First-principles data

crystal	symmetry	method	theoretical band gap [eV]
K5IO6	C2/m, monoclinic	r²SCAN	2.5